First-principles data

Within HSE06, SrBi₄Fe₅O₁₅ (P1) is found to have a max abs(m) in Fe atomic spheres of 3.82 μ_B and a max abs(m) in O atomic spheres of 0.24 μ_B.
Within r2SCAN, Rh₄SiSb₃ (Pm) is found to have a rigidity modulus of 66.0 GPa, an elastic modulus of 173 GPa, a ν of 0.31, a volumetric mass density of 9.56 g/cm³, a B of 153 GPa and an A^U of 0.56.
Within r2SCAN, Ni8Pt2Sb (C2/m) is found to have a DOS(EF) (with SOC) of 1.17 per eV per atom.
Within r2SCAN+rVV10, Mg₇InBi₆ (R3) is found to have an avg. Bader vol. (Mg) of 8.6 Å3, an avg. Bader vol. (In) of 24.1 Å3 and an avg. Bader vol. (Bi) of 56.0 Å3.
Na₃ScAl₂Se₆ (C2/m) was studied in r2SCAN, where its energy separation between the two highest valence bands equals 0.00 eV.
Within r2SCAN, Ba₂In₃Sn₂ (C2/m) is found to have a reflectance at 450 nm of 59 %, a reflectance at 550 nm of 56 %, a reflectance at 633 nm of 55 % and a reflectance at 650 nm of 56 %.
Fe2NiP (I-4) was studied in r2SCAN, where its mean Bader effective charge QB of Fe equals 0.32 e, its mean Bader effective charge QB of Ni equals 0.11 e and its mean Bader effective charge QB of P equals -0.76 e.
Cr₃(P₂O₇)₂ (P-1) was studied in r2SCAN+U, where its effective mass of holes at 4° to the b-axis equals 6.8 m_0.